PtSrBr$_{6}$ [C2/c, No. 15] by HSE → computed lowest direct bandgap 2.45 eV, computed SOC-corrected band gap 2.34 eV, computed smallest direct gap including spin–orbit coupling (SOC) 2.38 eV
AuCsCl$_{2}$ [P6$_{3}$/mmc, No. 194] by HSE → computed lowest direct bandgap 4.98 eV, computed SOC-corrected band gap 4.73 eV, computed smallest direct gap including spin–orbit coupling (SOC) 4.73 eV